Simulation summary

* reaction Ru(cymene)(chd)(g) + 43/2 O2(g) → Ru(s) + 16 CO2(g) + 11 H2O(g), chd: 1,3-cyclohexadiene, cymene: p-cymene: CCSD(T) with measured sublimation enthalpies change in enthalpy on reaction, ΔH, at 298 K -94.80 eV
* α-cristobalite SiO<sub>2</sub>(101) with 4.9 single Si-OH groups per nm², reaction O-SiPh(OMe)2* + H2O → O-Si(OH)(OMe)2* + C6H6 (co-reactant's ligand exchange; following O-H* + SiPh(OMe)3 → O-SiPh(OMe)2* + MeOH; the grafted Si is bonded to one O of the surface), A = 1.63 nm² per surface cell: RPBE//r2SCAN+rVV10 (remark: not checked against measurements) precursor-state adsorption energy before reaction (negative = bound) -0.18 eV, reaction energy from separated reactants to separated products -1.06 eV, E<sub>rxn</sub> at the most stable site found (separated products vs. separated reactants) -1.15 eV, reaction energy to the adsorbed product state, referenced to the separated reactants, before desorption -0.74 eV, E<sub>des</sub> of the gaseous product -0.32 eV
* low-density a-InGaZnO<sub>4</sub> model with ρ = 4.75 g·cm⁻³, H atom (of a hydroxyl; nearest O at 0.977 and 1.91 Å; its O has Ga at 1.89 Å (which has 4 O), In at 2.17 Å (5 O)) at interstitial H (charge +1; as a hydroxyl; nearest metals Ga at 2.5 Å, Ga at 2.7 Å, In at 2.8 Å, Ga at 3.3 Å and Ga at 3.9 Å): DFT-r2SCAN (remark: such values missed their lab check, which had only other elements; a learned potential made the glass; includes a lasting rearrangement of the glass) nuclear quadrupole coupling constant C_Q of ²H 0.258 MHz, electric-field-gradient (EFG) asymmetry η 0.05
* monoclinic HfO2 (P21/c), H on O's site, threefold O site, charge +1, no free-carrier scattering, 1e20 defects/cm³, averaged over directions: r2SCAN + T-matrix and Boltzmann transport (remark: this method missed its lab check on dopants that give free carriers; the defect's scattering is probably a little low; the host's anharmonic force constants fit less well than usual) κ<sub>L</sub> (300 K, defect IFC perturbation only) 12.0 W/(m·K)